DFT results

Calculations on LaWN3 (No. 26) with r²SCAN yield an energy of formation of -1.21 eV per atom.
Calculations on Ti4AuSnC2 (No. 187) with PBEsol yield an energy of formation of -0.77 eV per atom.
With r2SCAN+D3(BJ)-ATM, we obtain for CdInSbSe (No. 160) an energy of formation of -0.44 eV per atom.
With PBEsol, we obtain for ordered AlAs0.4Sb0.6 (No. 160) an energy of formation of -0.21 eV per atom.
With PBEsol, we obtain for ordered NbAs0.125P0.875 (No. 35) an energy of formation of -1.06 eV per atom.
Calculations on CuAlTe2 (I-42d) with r²SCAN yield an energy of formation of -0.43 eV per atom.
Calculations on Pb2ZnSnTe4 (P4mm) with HSE06 yield an energy of formation of -0.32 eV per atom.
Calculations on SrPdO3 (No. 182) with r2SCAN+D3(BJ) yield an energy of formation of -1.65 eV per atom.
With PBEsol, we obtain for NaSc2NbO6 (No. 146) an energy of formation of -3.05 eV per atom.
Calculations on Sr2BaGa (No. 99) with r²SCAN yield an energy of formation of -0.22 eV per atom.
With r²SCAN, we obtain for W3B2 (No. 127) an energy of formation of -0.28 eV per atom.
With r²SCAN, we obtain for MoNAs (No. 12) an energy of formation of 0.02 eV per atom.
Calculations on Mg3RhGa2 (No. 71) with r2SCAN+rVV10 yield an energy of formation of -0.34 eV per atom.
With PBEsol, we obtain for Hf3VC4 (No. 139) an energy of formation of -0.77 eV per atom.
Calculations on InAlPAs (No. 160) with SG4 yield an energy of formation of -0.27 eV per atom.
With rev-vdW-DF2, we obtain for TaWS2Te2 (P3m1) an energy of formation of -0.59 eV per atom.
Calculations on Rb2Na2TiTe4 (No. 21) with PBEsol yield an energy of formation of -0.86 eV per atom.
With r2SCAN+D3(BJ), we obtain for In4GaAsBi4 (No. 44) (remark: doubtful: it includes the strain energy of another functional's geometry) an energy of formation of -0.07 eV per atom.
With LDA, we obtain for RuIr2Zn6Pd3 (No. 65) (remark: doubtful: it includes the strain energy of another functional's geometry) an energy of formation of -0.32 eV per atom.
With WC, we obtain for Cu2NiI4 (No. 121) (remark: doubtful: it includes the strain energy of another functional's geometry) an energy of formation of -0.26 eV per atom.
Calculations on Ca2MgF6 (No. 139) with r²SCAN yield an energy of formation of -3.95 eV per atom.
With revTPSS, we obtain for V2Ru (No. 139) an energy of formation of -0.33 eV per atom.
With r2SCAN+D4+SOC, we obtain for ordered Ga0.2Al0.8As (No. 8) (remark: doubtful: it includes the strain energy of another functional's geometry) an energy of formation of -0.58 eV per atom.
With HSE06, we obtain for SrGa2S2Se2 (No. 66) an energy of formation of -1.26 eV per atom.
Calculations on BaSrICl3 (R3m) with revTPSS yield an energy of formation of -2.43 eV per atom.
Calculations on Ta2ZrWC3 (No. 160) with PBEsol yield an energy of formation of -0.55 eV per atom.
Calculations on ordered In0.5Al1.5Ru (No. 123) with LDA yield an energy of formation of -0.42 eV per atom.
With PBEsol, we obtain for Sn3Sb2 (P-3m1) an energy of formation of 0.05 eV per atom.
Calculations on Ca2ZnWO6 (No. 87) with HSE06 yield an energy of formation of -2.47 eV per atom.
With rSCAN, we obtain for CaCuNiP2 (No. 119) an energy of formation of -0.78 eV per atom.
With PET-OMAD-S (machine-learned potential), we obtain for Cu4TiTeS3 (No. 8) an energy of formation of -0.54 eV per atom.
Calculations on LaFe2SiP (I4mm) with r²SCAN yield an energy of formation of -0.66 eV per atom.